Calculated properties

According to r²SCAN+rVV10, EuInBS4 (I-4) has a density of 4.62 g/cm³, an energy above competing phases of 43 meV/atom and a cohesive energy of 4.52 eV/atom. According to r²SCAN+rVV10, Cs₂SbBr₅ (I4mm, tetragonal) has a magnetic moment of 0.00 μB/atom. According to r2SCAN, Al₅CoSc (I4/mmm, tetragonal) has a density of 3.53 g/cm³, an energy above competing phases of 68 meV/atom, a cohesive energy of 4.22 eV/atom and a states at Fermi level of 0.46 per eV per atom. At the r2SCAN level, half-Heusler PtGdSb shows a largest atomic moment of 7.04 μB, a magnetisation of 0.00 T and a lead of parallel spins over the best other order of -6 meV per magnetic atom.